Computed values

DFT-PBEsol predicts that an Al dopant on a Sn site (Al$_{Sn}$) (9-fold site) in Sn$_5$NiY$_3$ in P31m, #157 (1/15 substitution) has a density of states within about 0.4 eV of the Fermi level of 0.590 states/eV per atom.
DFT-HSE06 gives Ge substituting for Al (8-fold site) in Y3Ru2Al9 in Immm (1 in 18) a density of states within about 0.4 eV of the Fermi level of 0.295 states/eV per atom.
DFT-HSE06 gives MoNb$_{11}$ in Cmmm, #65 a density of states within about 0.4 eV of the Fermi level of 1.125 states/eV per atom.
DFT-r2SCAN gives Ir$_4$Ca$_4$SO$_{13}$ in P1, #1 (intermediate defect pair) (remark: doubtful: the cells may differ in a second way, such as a distortion that only some of them made, so their differences needn't come from the stated change) a density of states within about 0.4 eV of the Fermi level of 0.528 states/eV per atom.
rVV10 predicts that ReMo$_3$WS$_{10}$ in Cm, #8 has a density of states within about 0.4 eV of the Fermi level of 0.460 states/eV per atom.
DFT-HSE06 predicts that a Mn dopant on a Mg site (Mn$_{Mg}$) (10-fold site) in SnAuMg$_4$ in R$\bar{3}$m, #166 (1/16 substitution) has a density of states within about 0.4 eV of the Fermi level of 0.329 states/eV per atom, a spin polarisation near the Fermi level of -3.49 % and a largest spin moment on one atom of 4.631 μB.
WC predicts that Zn$_3$LaSi in Fmm2, #42 has a density of states within about 0.4 eV of the Fermi level of 0.281 states/eV per atom.
DFT-HSE06 predicts that AlGa$_2$Ti$_4$Ge$_5$ in C2, #5 has a density of states within about 0.4 eV of the Fermi level of 0.360 states/eV per atom.
DFT-PBEsol predicts that a neutral Ni vacancy (V$_{Ni}$) (next to 12 Ni) in Ni$_7$Fe in I4/mmm, #139 (32-atom supercell) has a density of states within about 0.4 eV of the Fermi level of 1.149 states/eV per atom, a net spin moment of the cell of 28.18 μB and a largest spin moment on one atom of 2.829 μB.
MS-PBEl predicts that Cr$_{15}$Ge in Pm$\bar{3}$m, #221 (remark: doubtful) has a density of states within about 0.4 eV of the Fermi level of 0.350 states/eV per atom, a spin polarisation near the Fermi level of -43.61 % and a largest spin moment on one atom of 2.198 μB.
DFT-HSE06 gives a neutral Zn vacancy (V$_{Zn}$) (site 2 of 3) in Zn$_5$Pd$_4$Sr$_2$ in Fmmm, #69 (33-atom supercell) a density of states within about 0.4 eV of the Fermi level of 0.260 states/eV per atom.
vdW-DF2 predicts that TaMo2B2 in P4/mbm has a density of states within about 0.4 eV of the Fermi level of 0.472 states/eV per atom.
BEEF-vdW predicts that Ag$_2$CaTeSe$_4$ in Imma, #74 has a density of states within about 0.4 eV of the Fermi level of 0.402 states/eV per atom.
DFT-PBEsol gives a Na dopant on a Si site (Na$_{Si}$) in Hf$_2$Si in I4/mcm, #140 (1/8 substitution) a density of states within about 0.4 eV of the Fermi level of 0.558 states/eV per atom.
DFT-HSE06 predicts that a neutral vanadium vacancy (Vac$_{V}$) in GaPtV$_6$ in Pm$\bar{3}$, #200 (32-atom supercell) has a density of states within about 0.4 eV of the Fermi level of 0.714 states/eV per atom.
HSE03 gives Hf$_3$C$_2$ in C2/m, #12 a density of states within about 0.4 eV of the Fermi level of 0.397 states/eV per atom.
DFT-PBEsol predicts that NbTi$_3$Zr$_3$N$_7$ in Cm, #8 has a density of states within about 0.4 eV of the Fermi level of 0.386 states/eV per atom.
DFT-PBEsol gives neutral Co on the Mo site (Co$_{Mo}$) in Co$_2$IrMo in P4/mmm, #123 (32-atom supercell) a density of states within about 0.4 eV of the Fermi level of 1.015 states/eV per atom, a spin polarisation near the Fermi level of -7.53 %, a net spin moment of the cell of 9.521 μB and a largest spin moment on one atom of 1.906 μB.
DFT-HSE06 predicts that a neutral Pt vacancy (V$_{Pt}$) (next to 6 Fe and 6 Ni) in Ni$_5$Pt$_3$Fe$_4$ in Amm2, #38 (24-atom supercell) has a density of states within about 0.4 eV of the Fermi level of 0.254 states/eV per atom, a spin polarisation near the Fermi level of -29.96 %, a net spin moment of the cell of 37.46 μB and a largest spin moment on one atom of 3.516 μB.
r2SCAN+D3(BJ)-ATM gives neutral Hf on the In site (Hf$_{In}$) in InHf$_2$N in R3m, #160 (28-atom supercell) a density of states within about 0.4 eV of the Fermi level of 0.400 states/eV per atom.
HSE03 gives Sn$_3$Ti$_5$ in P6$_3$/mcm, #193 a density of states within about 0.4 eV of the Fermi level of 0.598 states/eV per atom.
DFT (LDA) predicts that a N dopant on a C site (N$_{C}$) in trigonal Ti$_2$C in R$\bar{3}$m, #166 (1/12 substitution) has a density of states within about 0.4 eV of the Fermi level of 0.679 states/eV per atom.
r2SCAN+SOC gives a neutral Ba vacancy (V$_{Ba}$) (site 4 of 4) in AlAu$_3$Ba$_4$ in Pmm2, #25 (32-atom supercell) a density of states within about 0.4 eV of the Fermi level of 0.716 states/eV per atom.
DFT-PBEsol gives a Ti dopant on a vanadium site (Ti$_{V}$) (site 3 of 4) in Nb$_2$V$_2$C$_3$Si in P3m1, #156 (8.33% Ti doping) a density of states within about 0.4 eV of the Fermi level of 0.524 states/eV per atom.